Calculated properties

When dicarbonyl(cyclopentadienyl)(ethyl)ruthenium adsorbed on a full inhibitor layer of acetylacetone (enol) (bound by Hacac → C5H7O2* + ½ H2; 2.5 per nm²) on bare Ru(0001) (1.57 nm² cell) is calculated with optB88-vdW//r2SCAN+rVV10 (remark: not checked against measurements), the molecular adsorption energy (negative if bound) is -0.94 eV.
When tricarbonyl(cycloheptatriene)molybdenum adsorbed on a full inhibitor layer of butanethiol (bound by BuSH → C4H9S* + ½ H2; 5.6 per nm²), less one molecule per cell, on clean TiN(100) (1.78 nm² cell) is calculated with r2SCAN+rVV10 (remark: not checked against measurements; the reference layer relaxed to a lower form), the molecular adsorption energy (negative if bound) is -0.58 eV.
When Mo(CO)6 adsorbed on SiO2(101) (α-cristobalite, 4.9 surface Cl/nm²) (1.63 nm² cell) is calculated with r2SCAN+rVV10 (remark: not checked against measurements), the molecular adsorption energy (negative if bound) is -0.47 eV.
We ran RPBE//r2SCAN+rVV10 on methanethiol adsorbed on clean (110) facet of Mo (1.12 nm² cell) (remark: not checked against measurements) and found that its molecular adsorption energy (negative if bound) is -0.87 eV.
We ran r2SCAN+rVV10 on H2O adsorbed on a full inhibitor layer of aniline (bound by aniline → C6H6N* + ½ H2; 5.4 per nm²) on clean (111) facet of Cu (1.48 nm² cell) (remark: this method missed its lab check on layers' densities and losses; the reference surface relaxed to a lower form) and found that its molecular adsorption energy (negative if bound) is -0.21 eV.
We ran ωB97M-V//r2SCAN+rVV10 on tricarbonyl(2,3-dimethylbutadiene)ruthenium adsorbed on hydroxylated (-111) surface of monoclinic ZrO2, with 4.5 bridging OH groups per nm² (1.33 nm² cell) (remark: not checked against measurements) and found that its molecular adsorption energy (negative if bound) is -1.02 eV.
We ran HSE06-D3(BJ)//r2SCAN+rVV10 on MoF6 adsorbed on β-Si3N4(0001) slab carrying 6.0 OH and 6.0 NH surface groups per nm² (1.50 nm² cell) (remark: not checked against measurements; includes a surface proton's move; the slab has a lower form) and found that its molecular adsorption energy (negative if bound) is -0.59 eV.
We ran rev-vdW-DF2//r2SCAN+rVV10 on H2 adsorbed on bare NiAl(110) (0.92 nm² cell) (remark: not checked against measurements) and found that its molecular adsorption energy (negative if bound) is 0.09 eV.
We ran r2SCAN+rVV10 on bis(cyclopentadienyl)dihydridomolybdenum adsorbed on a full inhibitor layer of acetic acid (bound by AcOH + OH* → C2H3O2* + H2O; 5.4 per nm²), less one molecule per cell, on non-crystalline Al2O3 with 7.2 surface OH groups per square nanometer (1.11 nm² cell) (remark: not checked against measurements; one patch of a glass that a learned potential made; the reference layer relaxed to a lower form; the slab has a lower form) and found that its molecular adsorption energy (negative if bound) is -0.79 eV.
When Mo(CO)6 adsorbed on a full inhibitor layer of N,N-dimethylaniline (bound by PhNMe2 → C8H10N* + ½ H2; 2.0 per nm²), less one molecule per cell, on clean (110) facet of W (1.48 nm² cell) is calculated with r2SCAN+rVV10 (remark: not checked against measurements; the adsorbed molecule has taken so much charge that it has all but reacted), the molecular adsorption energy (negative if bound) is -5.28 eV.
When MoCl5 adsorbed on a full inhibitor layer of butanethiol (bound by BuSH + OH* → C4H9S* + H2O; 5.6 per nm²), less one molecule per cell, on Cu2O(100) with 5.6 bridging OH per nm² (a model of copper's native oxide) (1.43 nm² cell) is calculated with optB88-vdW//r2SCAN+rVV10 (remark: not checked against measurements), the molecular adsorption energy (negative if bound) is -1.19 eV.
We ran HSE06-D3(BJ)//r2SCAN+rVV10 on Ge2H6 adsorbed on Si(100)-(2×1), with one Cl on each dimer atom (1.18 nm² cell) (remark: not checked against measurements) and found that its molecular adsorption energy (negative if bound) is -0.32 eV.